DFT results

1. trigonal FePd2Co3Ni3 intermetallic (No. 157): PBEsol calculated density 9.880 g/cm3, ⟨d_NN⟩ 2.459 Å, lattice constant a 4.423 Å, unit cell dimension c 6.166 Å, mean separation ⟨d⟩ between iron and its 12 closest neighbors 2.561 Å, mean separation ⟨d⟩ between palladium and its 12 closest neighbors 2.570 Å
2. orthorhombic Mg2Y4Ge3Sb (No. 38): PBEsol calculated density 5.474 g/cm3, ⟨d_NN⟩ 2.779 Å, lattice constant a 4.238 Å, lattice parameter b 10.28 Å, unit cell dimension c 10.36 Å, average distance between each Ge atom and its closest neighbour 2.596 Å
3. Ta2Nb2C3N (P3m1): PBEsol calculated density 11.46 g/cm3, ⟨d_NN⟩ 2.196 Å, lattice constant a 3.050 Å, unit cell dimension c 10.75 Å, mean separation ⟨d⟩ between nitrogen and its 6 closest neighbors 2.242 Å, mean separation ⟨d⟩ between carbon and its 6 closest neighbors 2.206 Å
4. monoclinic ordered BiSbTe1.25Se1.75 (No. 10): PBE+D3(BJ) calculated density 7.117 g/cm3, ⟨d_NN⟩ 2.953 Å, lattice constant a 7.250 Å, lattice parameter b 4.190 Å, unit cell dimension c 19.46 Å, interaxial angle β in the conventional cell 97.23 °
5. monoclinic ordered Zn0.5Cd0.5 (No. 12): PBEsol calculated density 8.193 g/cm3, ⟨d_NN⟩ 2.724 Å, lattice constant a 11.61 Å, lattice parameter b 2.797 Å, unit cell dimension c 4.769 Å, interaxial angle β in the conventional cell 111.4 °
6. SiGeS2Se2 (P21/m): PBE+D3(BJ) calculated density 4.426 g/cm3, ⟨d_NN⟩ 2.386 Å, lattice constant a 6.009 Å, lattice parameter b 3.398 Å, unit cell dimension c 11.86 Å, interaxial angle β in the conventional cell 90.15 °
7. trigonal Cs4IrCuC4 (cesium iridium copper carbide) (No. 164): PBEsol calculated density 4.986 g/cm3, ⟨d_NN⟩ 2.210 Å, lattice constant a 5.634 Å, unit cell dimension c 10.12 Å, mean separation ⟨d⟩ between cesium and its 12 closest neighbors 3.612 Å
8. orthorhombic HfZrSiN4 (No. 24): PBEsol calculated density 6.821 g/cm3, ⟨d_NN⟩ 1.844 Å, lattice constant a 6.594 Å, lattice parameter b 7.209 Å, unit cell dimension c 7.249 Å, mean separation ⟨d⟩ between zirconium and its 4 closest neighbors 2.117 Å
9. Zn2GeSiN4 (Pc): PBE calculated density 5.358 g/cm3, ⟨d_NN⟩ 1.860 Å, lattice constant a 5.161 Å, lattice parameter b 6.407 Å, unit cell dimension c 5.390 Å, interaxial angle β in the conventional cell 90.01 °
10. monoclinic ZrTaNbMo3C6 (No. 6): PBEsol calculated density 9.268 g/cm3, ⟨d_NN⟩ 2.172 Å, lattice constant a 5.421 Å, lattice parameter b 3.121 Å, unit cell dimension c 7.677 Å, interaxial angle β in the conventional cell 90.21 °
11. Cd2Ti3O8 (R-3m): r2SCAN calculated density 4.951 g/cm3, ⟨d_NN⟩ 1.988 Å, lattice constant a 6.074 Å, unit cell dimension c 15.63 Å, mean separation ⟨d⟩ between cadmium and its 4 closest neighbors 2.166 Å
12. orthorhombic YCd4SbS3O (No. 47): PBE calculated density 5.396 g/cm3, ⟨d_NN⟩ 2.530 Å, lattice constant a 4.946 Å, lattice parameter b 5.573 Å, unit cell dimension c 8.624 Å, mean separation ⟨d⟩ between oxygen and its 4 closest neighbors 2.396 Å